RhSn2 (Fm-3m) by LDA (remark: doubtful: it includes the strain energy of another functional's geometry) -> formation energy -0.40 eV per atom